r2SCAN+rVV10 run on monoclinic C4H12N2S2Zn [No. 15] (remark: without LO-TO splitting) finished: ω_max(Γ) = 3385 1/cm